{"compound": "tetragonal HfZnIn2", "space_group": "P4/mmm", "method": "HSE06 hybrid DFT", "heat of formation [eV/atom]": -0.19}
{"compound": "SnPbGe2", "space_group": "Pmc21", "method": "AM05", "heat of formation [eV/atom]": 0.18}
{"compound": "tetragonal TaNi2Cu", "space_group": "I4/mmm", "method": "DFT-LDA", "heat of formation [eV/atom]": -0.22}
{"compound": "trigonal VMn3Ge2C2", "space_group": "P3m1", "method": "optPBE-vdW", "heat of formation [eV/atom]": -0.21}
{"compound": "monoclinic CdHg2TeSSe", "space_group": "P21", "method": "r²SCAN+D3(BJ)", "heat of formation [eV/atom]": -0.37}
{"compound": "cubic Mo3Cu", "space_group": "Pm-3n", "method": "DFT-LDA", "remark": "doubtful: it includes the strain energy of another functional's geometry", "heat of formation [eV/atom]": 0.13}
{"compound": "monoclinic Al7GaP3As4Sb", "space_group": "Pm", "method": "HSE06 hybrid DFT", "heat of formation [eV/atom]": -0.57}
{"compound": "triclinic Si2Sb2Te3Se3", "space_group": "P1", "method": "MACE-MPA-0+D3(BJ) (machine-learned potential)", "heat of formation [eV/atom]": -0.21}
{"compound": "orthorhombic Cu2SiSe3", "space_group": "Imm2", "method": "mBEEF", "heat of formation [eV/atom]": -0.28}
{"compound": "ZrIr2Ga", "space_group": "I4/mmm", "method": "DFT-LDA", "heat of formation [eV/atom]": -0.77}
{"compound": "TiPdGe", "space_group": "P-6m2", "method": "RPA@r²SCAN", "heat of formation [eV/atom]": -0.67}
{"compound": "Li3TaS4", "space_group": "P-43m", "method": "DFT-LDA", "heat of formation [eV/atom]": -1.21}
{"compound": "tetragonal PtNiSi2", "space_group": "P4mm", "method": "r2SCAN meta-GGA", "heat of formation [eV/atom]": -0.46}
{"compound": "tetragonal Pt2PdZn4", "space_group": "I4/mmm", "method": "optB86b-vdW", "heat of formation [eV/atom]": -0.45}
{"compound": "tetragonal Sc3Zn2Cd", "space_group": "P4/mmm", "method": "r²SCAN+SOC", "heat of formation [eV/atom]": -0.40}
{"compound": "tetragonal NaCoO2 (sodium cobalt oxide)", "space_group": "P4/nmm", "method": "HSE06 hybrid DFT", "remark": "not the ground state", "heat of formation [eV/atom]": -1.45}
{"compound": "rhombohedral NbMo3S8", "space_group": "R3m", "method": "r2SCAN meta-GGA", "remark": "doubtful: it includes the strain energy of another functional's geometry", "heat of formation [eV/atom]": -1.05}
{"compound": "rhombohedral GaAl4AsSb4", "space_group": "R3m", "method": "HSE06 hybrid DFT", "heat of formation [eV/atom]": -0.30}
{"compound": "Au2PtZn4", "space_group": "R-3m", "method": "rev-vdW-DF2", "remark": "doubtful: it includes the strain energy of another functional's geometry", "heat of formation [eV/atom]": -0.28}
{"compound": "tetragonal Mg2NiCu", "space_group": "P4/mmm", "method": "RPA@r²SCAN", "heat of formation [eV/atom]": -0.10}
{"compound": "rhombohedral Sc2MoAl3", "space_group": "R-3m", "method": "SCAN", "remark": "doubtful: it includes the strain energy of another functional's geometry", "heat of formation [eV/atom]": -0.45}
{"compound": "cubic Co4Ti3Al", "space_group": "Im-3m", "method": "optB88-vdW", "remark": "doubtful: it includes the strain energy of another functional's geometry", "heat of formation [eV/atom]": -0.51}
{"compound": "orthorhombic Zr2AlSiGe", "space_group": "Imm2", "method": "r2SCAN meta-GGA", "heat of formation [eV/atom]": -0.75}
{"compound": "double perovskite Ba2ScNbO6", "method": "r2SCAN meta-GGA", "heat of formation [eV/atom]": -3.43}
{"compound": "tetragonal Y3O4I", "space_group": "P4/mmm", "method": "HSE06 hybrid DFT", "remark": "doubtful: it includes the strain energy of another functional's geometry", "heat of formation [eV/atom]": -3.32}
{"compound": "Pd6CuNiZn4", "space_group": "I4/mmm", "method": "HSE06 hybrid DFT", "remark": "doubtful: a missing or small moment may come from starting with too little spin, or none", "heat of formation [eV/atom]": -0.53}
{"compound": "Li5CuO4", "space_group": "C2/m", "method": "r²SCAN+D3(BJ)", "heat of formation [eV/atom]": -1.77}
{"compound": "triclinic CoC2N2S2", "space_group": "P-1", "method": "r²SCAN+rVV10", "heat of formation [eV/atom]": 0.07, "lab value": "CoC2N2S2 (C2/m): formation enthalpy 101 kJ/mol (298 K)"}
{"compound": "monoclinic Ti3S2O4", "space_group": "C2/m", "method": "r²SCAN+D3(BJ)", "heat of formation [eV/atom]": -2.63}
{"compound": "NiAu4Ag", "space_group": "P4/mmm", "method": "OFR2", "heat of formation [eV/atom]": 0.01}
{"compound": "monoclinic TiTaIr2", "space_group": "Pm", "method": "DFT (PBEsol)", "heat of formation [eV/atom]": -0.69}
{"compound": "tetragonal Tl2ZnGeS4", "space_group": "I-42m", "method": "DFT-LDA", "heat of formation [eV/atom]": -0.57}